Simulation summary

Q: What does r²SCAN give for monoclinic (P21/c) HfO2 with Al on 12.5% of the cation sites and compensating vacancies on 3.12% of the O sites, with the dopants clustered on neighbouring sites (variable-cell relaxation to zero stress, Hf₂₈Al₄O₆₂ supercell) (remark: not checked against measurements)?
A: The shortest edge of the pseudocubic cell is 5.088 Å, the middle edge of the pseudocubic cell is 5.118 Å and the longest edge of the pseudocubic cell is 5.271 Å.

Q: What does ωB97M-V/SMD//B3LYP-D4 give for the aqueous cleavage of the Si-O bond of Si(CH2Cl)(OH)2-OSiH3 (a cluster model of a low-k film or a silane's monolayer) by HF with H3O⁺ (3 additional explicit water molecules, 1 M preassociated etchant, associative pathway) (remark: this method missed its lab check)?
A: The electronic energy of the third intermediate relative to the separated reactants (adduct) is -40.9 kJ/mol and the electronic energy of the product complex relative to the separated reactants is -53.6 kJ/mol.

Q: What does DD-r2SCAN give for Sb on N's site in β-Si3N4 (space group P63/m) (on the N site with 3 Si neighbours at a mean 1.74 Å, net spin 0 μB at charge 0 and 1 μB at charge -1) (remark: it has rearranged away from the named sites; one charge is never the lowest (negative U); such values missed their lab check)?
A: The vertical emission energy if radiative (electron capture at charge 0) is 0.24 eV, the vertical photoionization energy (electron release from charge -1) is 3.27 eV, the vertical emission energy if radiative (hole capture at charge -1) is 3.68 eV and the vertical photoionization energy (hole release from charge 0) is 6.72 eV.

Q: What does HISS give for a pair made of the nitrogen vacancy and a scandium dopant on a gallium site in wurtzite gallium nitride (space group P6₃mc) (spin state with total moment 0 μB for defect charge +1 and 1 μB for defect charge 0) (remark: from an extrapolated curve; such barriers missed their lab check, and real ones can be far lower)?
A: The classical capture barrier from the configuration-coordinate curves (electron capture at charge +1) is 0.03 eV.

Task: estimate the r²SCAN result for the F_O defect in amorphous InGaZnO₄ (O site, original bond lengths Ga–O 1.85 Å, Zn–O 2.05 Å, In–O 2.16 and 2.55 Å, EF at the CBM, referenced to ½F₂ and ½O₂) (remark: a learned potential made the glass; not checked against measurements; one site in one model; in a larger cell the conduction band may take its electrons).
Answer: formation energy (charge -1) 0.65 eV

Q: What does rev-vdW-DF2 give for the reaction Nb(CH₃)₃Cl₂* + H* → Nb(CH₃)₃Cl* + HCl* on Si-terminated NbSi₂(101̄2) (remark: this method missed its lab check; a lower path, on which other bonds change too, may exist)?
A: The activation barrier from the separately adsorbed reactants is 1.85 eV.

Q: What does LDA give for BiScO₃ in the ilmenite (FeTiO3-type) structure (relaxed to zero stress) (remark: not checked against measurements; the ilmenite-type cell's phonons weren't tested)?
A: The energy relative to the perovskite phase is 298.2 meV per formula unit.

Task: estimate the r2SCAN-D4//PBE0-D3(BJ) result for the gas-phase reaction BCl2(OEt) → BHCl2 + MeCHO (remark: not checked against measurements).
Answer: activation enthalpy at 298 K (one step) 225.9 kJ/mol